DFT results

Crystal	Symmetry	Theory	Remark	Alloy formation energy referenced to the Fm-3m phases of platinum and nickel [meV/atom]
L12 NiPt3	No. 221	DFT (PBE)	doubtful	-65.13